First-principles data

At the r²SCAN+rVV10 level, an I atom (bonded to 3 W of the surface) of reacted TiI4 (split into I3Ti (on W) and I (on W)) on bare W(110) (coverage 0.88 per nm²) (remark: other products may be lower) shows a shortest bond length I-W (to the surface) of 2.80 Å, a longest bond length I-W (to the surface) of 2.93 Å and a height above the adsorbate-free surface's top heavy atom of 2.4 Å.